Calculated properties

Si0.5Ge0.5(100)-(2×1), with one Cl on each dimer atom, etch step (*Ge)GeCl3 → *GeCl + GeCl2(g) (GeCl2 leaving; once the site has reacted with 2 Cl2), at a site where one Ge atom starts bonded to Cl at 2.17, Cl at 2.17, Cl at 2.18, Ge at 2.57 Å, 1.22 nm² cell | r²SCAN+rVV10 (remark: includes the strain of a crowded layer; one random arrangement of the alloy) | Ge-Cl distance at the transition state (a bond that the reaction forms): 3.35 Å | Ge-Cl distance at the transition state (a bond that the reaction breaks): 2.27 Å | Ge-Ge distance at the transition state (a bond that the reaction breaks): 3.21 Å | lower bound on the transition state's imaginary frequency: 59 cm-1
Si(100) 2×1 with both atoms of every dimer bearing one Cl, etch step (*Si)2(*SiCl)GeCl + Cl2(g) → (*Si)2GeCl2 + *SiCl2 (Cl2 breaking the Ge-Si dimer bond; Ge in place of the reacting Si atom), 1.18 nm² slab cell | r²SCAN+rVV10 (remark: its electronic state is in doubt) | Ge-Cl distance at the transition state (a bond that the reaction forms): 3.66 Å | Si-Cl distance at the transition state (a bond that the reaction forms): 2.54 Å | Cl-Cl distance at the transition state (a bond that the reaction breaks): 2.34 Å | Ge-Si distance at the transition state (a bond that the reaction breaks): 2.53 Å | lower bound on the transition state's imaginary frequency: 330 cm-1